First-principles data

With r2SCAN, we obtain for titanium tungsten silicide (TiW2Si6) (#21) a modulus of rigidity (G) of 162 GPa and a Young's modulus E of 385 GPa.

Calculations on Heusler ScCu2In (Fm-3m) with r2SCAN+rVV10 yield a modulus of rigidity (G) of 55 GPa and a Young's modulus E of 142 GPa.

With r2SCAN+U, we obtain for Ca4Al6O13 (I-43m) a modulus of rigidity (G) of 35 GPa and a Young's modulus E of 95 GPa.

With r2SCAN, we obtain for Sr5(AsO4)3F (P63/m) a modulus of rigidity (G) of 36 GPa and a Young's modulus E of 93 GPa.